Simulation summary

Q: What does r2SCAN+rVV10 give for the reaction O-H* + Ru(EtCp)2 → O-Ru(EtCp)* + EtCpH (Ru(EtCp)2 = bis(ethylcyclopentadienyl)ruthenium) at a full inhibitor layer of benzotriazole (bound by benzotriazole + OH* → C6H4N3* + H2O; 2.1 per nm²) on amorphous SiO2 with 4.1 OH/nm² (1.45 nm² supercell) (remark: not checked against measurements; one patch of a glass that a learned potential made; the separated products may be too high; the slab has a lower form)?
A: The reaction energy from the separated reactants to the separated products is 1.75 eV.

Q: What does r2SCAN+rVV10 give for O2 on the hydroxylated (-111) facet of monoclinic-phase ZrO2 bearing 4.5 bridging OH nm⁻² (molecular adsorption, coverage 0.75 nm⁻²) (remark: not checked against measurements)?
A: The E_ads (negative for stable adsorption) is -0.26 eV.

Q: What does DD-PBE0 give for a peroxo species hosting self-trapped holes (charge state +2) in reduced-density a-InGaZnO4 (5.53 g/cm³) (on atoms within a few Å of an O site at the top of the valence band, originally bonded to Ga at 1.95 Å, Zn at 1.97 Å, Zn at 2.04 Å, Zn at 2.08 Å, Fermi level at the conduction band minimum, against the perfect film) (remark: a learned potential made the glass; not checked against measurements, and a related check on crystals missed; one site in one model)?
A: The E_f (q = +2) is 4.03 eV.

Task: estimate the r²SCAN result for off-center substitutional H at the Si site in PtSi (platinum silicide) (No. 62) (remark: not checked against measurements; the crystal distorts easily, so it may depend on the cell).
Answer: formation energy relative to the most stable H site in the extreme Pt-rich limit, where a native defect has zero formation energy 0.00 eV, formation energy relative to the most stable H site in the extreme Si-rich limit, where a native defect has zero formation energy 0.27 eV and defect formation energy relative to the lowest-energy H site, with chemical potentials halfway between their extremes 0.00 eV